* MgPb₂Se₃ (space group No. 71): SCAN+rVV10 ΔE_f -0.81 eV per atom